hydroxylated α-cristobalite SiO2(101) (single silanols, 4.9 OH/nm²), reaction O-InMe2* + H2Se → O-InMe(SeH)* + CH4 (co-reactant's ligand exchange; following O-H* + InMe3 → O-InMe2* + CH4; the grafted In is bonded to one O and one OH of the surface), computational cell spanning 1.63 nm^2 by transition-state theory on r2SCAN+rVV10 (remark: this method missed its lab check on barriers) → log10(kf/s⁻¹) at 300 °C starting from the adsorbed pre-reaction complex 5.5, log10(kf/s⁻¹) at 400 °C starting from the adsorbed pre-reaction complex 6.3